## hexagonal Tl$_{3}$CO$_{3}$F (space group P6$_{3}$/m, hexagonal), Si$_{C}$ defect, 1 in every 4 substituted
HSE06 hybrid DFT results
calculated maximum bandgap in the neighbourhood of the Fermi energy: 3.469 eV
calculated HOMO-LUMO energy gap ΔE$_{HL}$: 3.469 eV